Within r2SCAN+rVV10, ordered Sr0.25Ca0.75Te (Cmmm, No. 65) is found to have a bulk modulus of 40 GPa.

Sc8CN3S3 (R-3m, No. 166) was studied in r2SCAN meta-GGA, where its bulk modulus equals 133 GPa.

Al3HfSc4 (P4/mmm, No. 123) was studied in r2SCAN meta-GGA, where its bulk modulus equals 82 GPa.

Within r2SCAN+rVV10, Na3GaSe3 (P21/c) is found to have a bulk modulus of 25 GPa.

Ni3Zn2O8 (P63mc, No. 186) was studied in r2SCAN+U, where its bulk modulus equals 178 GPa.

Within r2SCAN meta-GGA, AgPd5Sc4 (P4/mmm, No. 123) is found to have a bulk modulus of 118 GPa.

Within r2SCAN+rVV10, vanadium(V) oxide (V2O5) (P21/c, No. 14) is found to have a bulk modulus of 22 GPa. In the lab, V2O5 (Pmmn) shows a bulk modulus of 50 GPa.

Within r2SCAN meta-GGA, Cu2MgCaSi2 (P-3m1, No. 164) is found to have a bulk modulus of 81 GPa.